Calculated properties

MoSeTe, sheet
functional: HSEsol
remark: doubtful
ionisation energy: 6.0 eV

antimony triselenide (Sb$_2$Se$_3$), nanosheet
functional: PBE
ionisation energy: 5.5 eV

In4TeS3, sheet, +2% biaxial strain in its plane
functional: HSEsol
remark: doubtful
ionisation energy: 6.1 eV

SnHfS$_4$, nanosheet
functional: RPBE
ionisation energy: 6.8 eV

Sb2S3, sheet
functional: PBEsol
ionisation energy: 5.4 eV

ScSbTe$_3$, nanosheet
functional: PBE
remark: doubtful
ionisation energy: 4.2 eV

As$_2$STe$_2$, nanosheet
functional: HSE03
remark: doubtful
ionisation energy: 6.2 eV

ordered W$_{0.5}$Mo$_{0.5}$SSe, nanosheet
functional: revPBE
ionisation energy: 5.4 eV

WMoS4, sheet, -0.5% biaxial strain in its plane
functional: PBE
ionisation energy: 5.8 eV

ordered W$_{0.5}$Mo$_{0.5}$Se$_2$, nanosheet
functional: optB88-vdW
ionisation energy: 5.4 eV

Hf$_6$S$_{10}$TeSe, nanosheet
functional: PW91
remark: doubtful
ionisation energy: 5.9 eV

SnScSbS$_4$, nanosheet
functional: HSEsol
remark: doubtful
ionisation energy: 5.6 eV

GaTe, sheet
functional: PBE
ionisation energy: 5.3 eV

GeSSe, nanosheet, on the lattice of SnSSe
functional: revPBE
ionisation energy: 6.3 eV

Pt$_3$HfSe$_8$, nanosheet, +0.8% biaxial strain in its plane
functional: PBE
ionisation energy: 5.5 eV

InGaSSe, sheet
functional: PBEsol
ionisation energy: 6.1 eV